According to MACE-MPA-0 (machine-learned potential), CrAl (P4/nmm, no. 129) has an E_f of -0.11 eV/atom.

According to DFT (PBEsol), NpCo2Ge2 (I4/mmm) (remark: doubtful) has an E_f of -0.25 eV/atom.